First-principles data

Formula & Case & Functional & Remark & +2/+1 CTL referenced to the 4H-SiC VBM [eV] \\
\hline
C on Si's site near the interface of nitrided SiO2 on the polar faces of 4H-SiC & 1.1 Å into the 4H-SiC from interface 2, the C face, (000-1), of 4H-SiC against nitrided SiO2, at a site bonded to 2 C + 2 N & DFT (r2SCAN) & one site in one model; includes a wider rearrangement of the stack; its rebonding leaves an atom further out short of a bond; not converged with the cell's size; the same calculation in HSE06 missed its lab check & 0.44 \\